Simulation summary

crystal & case & functional & remark & result \\
\hline
Ru(0001) with no preadsorbed species & band of the symmetric C-H stretch of CH3 bonded to C (one mode per cell) at the reacting site before the step Et* → CH2=CH2* + H* (earlier: Et is adsorbed alone), lateral cell size 1.0 nm² & r²SCAN+rVV10 & - & mean length of the bonds involved in the stretch 1.095 angstrom; interatomic force constant along the bond axis, from the Cartesian Hessian 29.3 eV/Å² \\
antiferrodistortive strontium titanate & osmium atom occupying a titanium lattice site (Os$_{Ti}$), charge -1, spin 1/2, about C4h symmetry, nucleus: O with 1 Ti at 1.90 Å, 1 Os at 1.99 Å and 2 Sr at 2.70 Å, 1.99 Å from the atom with the most spin, mean of 4 alike & r²SCAN on HSE06 geometries & some of the distortion may be the host's own & nuclear quadrupole coupling constant of ¹⁷O -3.08 MHz; ∫(ρ↑ − ρ↓) dV over the atom's Voronoi cell 0.064 electrons \\
an As vacancy near the interface of pseudomorphic Al0.25Ga0.75As on GaAs(001) & 3.5 Å into the GaAs from interface 1, at a site bonded to 4 Ga & HSE06 & one site in one model; this method missed its lab check; includes rebonding & ΔQ (+1/-1) 16.5 amu^½ Å \\
amorphous indium gallium oxide with an atomic In:Ga ratio of 1:5 & O atom (bonded to 3 Ga; 3.02 Å from the defect) at interstitial H (charge -1; as H on metal; nearest metals Ga at 1.5 Å, In at 2.3 Å, Ga at 2.3 Å, Ga at 3.5 Å and Ga at 3.5 Å) & HSE06 on r²SCAN geometries & such values missed their lab check; a learned potential made the glass; usually not the lowest form at this charge; includes a lasting rearrangement of the glass & ¹⁷O quadrupole coupling constant (C_Q) 5.42 MHz \\